Calculated properties

O-vacancy defect near the interface of an amorphous Al2O3 film on amorphous InGaZn4O7, 2.2 Å into the amorphous InGaZn4O7 from interface 1, total charge +1, reaction: H in the O vacancy → the vacancy + H on a nearby anion
functional: r²SCAN + harmonic transition-state theory
remark: one path at one site in one model; only H's modes are counted; no tunnelling; not checked against measurements
kf,H/kf,D at 125 °C: 1.7
kf,H/kf,D at 400 °C: 1.5
deuterium kinetic isotope effect (kH/kD) for the backward reaction at 125 °C: 5.6
deuterium kinetic isotope effect (kH/kD) for the backward reaction at 400 °C: 2.8

RuO4 adsorbed on Si0.5Ge0.5(100)-(2×1), with one Cl on each dimer atom, coverage 0.82 per nm², intact
functional: HSE06-D3//r²SCAN+rVV10
remark: not checked against measurements; one random arrangement of the alloy; at best metastable, as a reacted form is lower in r2SCAN+rVV10; a bond of the surface opens
adsorption energy (negative if bound): -2.65 eV

bare W(110), tetrakis(dimethylamido)hafnium adsorbed on a full inhibitor layer of methanethiol (bound by MeSH → CH3S* + ½ H2; 8.1 per nm²), less one molecule per cell,, 1.48 nm² cell
functional: r²SCAN+rVV10
remark: the reference layer relaxed to a lower form
smallest adsorbate–inhibitor H–H separation: 2.00 Å
height of the precursor's Hf relative to the undisturbed layer's topmost non-H atom: 3.7 Å
Bader net charge of the adsorbate: 0.00 e

interstitial Ru atom in OSG (SiCOH) with two methyl groups per three Si atoms, in charge state +1, EF = (E_VBM + E_CBM)/2, averaged over the most favourable site per cell
functional: PBEsol on r²SCAN geometries
remark: not checked against measurements; the glass is a bond-switching model
dissolution energy relative to bulk Ru: 6.14 eV
solution energy relative to an isolated Ru atom: -1.63 eV

gas-phase reaction InCl2(Me-amd) → InCl2 + Me-amd, Me-amd: N,N'-dimethylacetamidinato
functional: a collision-limit estimate on PBE0-D3(BJ)
remark: not checked against measurements
common logarithm of an upper bound on the high-pressure-limit rate constant in s⁻¹ at 200 °C: -16.4
common logarithm of an upper bound on the high-pressure-limit rate constant in s⁻¹ at 300 °C: -10.1
common logarithm of an upper bound on the high-pressure-limit rate constant in s⁻¹ at 400 °C: -5.7

clean a-Al2O3 surface, HfCl4 adsorbed, 1.11 nm² supercell
functional: HSE06-D3(BJ)//r²SCAN+rVV10
remark: not checked against measurements; one patch of a glass that a learned potential made
adsorption energy of the intact molecule, negative when bound: -3.25 eV

silanol-terminated SiO2(101) in the α-cristobalite structure, αOH = 4.9 OH/nm² (single silanols only), reaction O-SiMe3* + O3 → O-SiMe2(CH2-OOOH)* (oxidant's insertion; following O-H* + SiMe3(NMe2) → O-SiMe3* + HNMe2; the grafted Si is bonded to one O of the surface), 1.63 nm² surface cell
functional: transition-state theory on rev-vdW-DF2//r²SCAN+rVV10
remark: not checked against measurements; a spin crossing wasn't calculated; one determinant describes ozone poorly
log10 of the rate constant in s⁻¹ from the adsorbed state at 300 °C: 6.8
log10 of the rate constant in s⁻¹ from the adsorbed state at 400 °C: 7.6

free-standing (100) slab of monoclinic (P21/c) HfO2 with 6 cation layers, 1x2 slab supercell without adsorbates
functional: r²SCAN+rVV10
remark: not checked against measurements
surface energy (mean of both faces): 2.20 J/m2
E_rel (reference: bulk monoclinic P21/c): 623.0 meV per cation
absolute vacuum-level difference between the two surfaces: 0.00 eV

Al[CH3CH(CH2)CH3]3I adsorbate on the Al-terminated Al3Ti(110) slab
functional: rev-vdW-DF2
nearest surface Al distance from adsorbate I: 2.74 Å
maximum Al–C bond distance in the adsorbate: 2.04 Å
longest C-C bond length in the adsorbate: 1.54 Å
d_Al–I of the adsorbed species: 2.88 Å

Si0.75Ge0.25(110)/SiO2 heterostructure with the Si0.75Ge0.25 epitaxially strained to Si, Si atom (bonded to 3 O at 1.62 to 1.64 Å and 1 Si at 2.54 Å; 1.4 Å from the defect's centre; 2.2 Å into the amorphous SiO2 from the interface) at an O vacancy (charge 0; 0.9 Å into the amorphous SiO2 from the interface) in a stack
functional: PBEsol ΔSCF on HSE06 geometries
remark: atoms' shifts narrowly missed their lab check; one small model of the interface; the frozen core made Si's shifts 12% too large in test molecules
Si 2p core-level shift (CLS) referenced to the same atom in the defect-free cell: -0.77 eV
Si 2p binding-energy shift excluding final-state screening, vs. the same atom with no defect: 0.21 eV
core-hole screening contribution to the Si 2p shift with respect to the same atom in the absence of the defect: -0.98 eV

the third transition state in the aqueous cleavage of the Si-O bond of SiH(OH)2-OSiH3 (a cluster model of hydrogen silsesquioxane) by HF, 3 further explicit waters, etchant at 1 mol/L, associative path; at this point: Si-O breaks
functional: B3LYP-D4/C-PCM
silicon–oxygen separation along the bond to the leaving group: 2.279 Å
magnitude of the unstable-mode frequency: 80 cm⁻¹

reaction MoF5(g) + 5/4 CH3OH(g) → Mo(s) + 5/4 CO(g) + 5 HF(g), per Mo atom deposited
functional: optB88-vdW//rev-vdW-DF2
remark: this method missed its lab check, putting depositions too far uphill
reaction energy without zero-point or thermal corrections: 2.88 eV
ΔG_rxn (200 °C, each gas at 1 bar): 0.22 eV
ΔG_rxn (300 °C, each gas at 1 bar): -0.29 eV
ΔG_rxn (400 °C, each gas at 1 bar): -0.79 eV